First-principles data

Calculations on cobalt phosphorus trisulfide (CoPS3) (C2/m) with rVV10 yield a mean bond length between the Co site and its 6 nearest neighbours of 2.382 Å.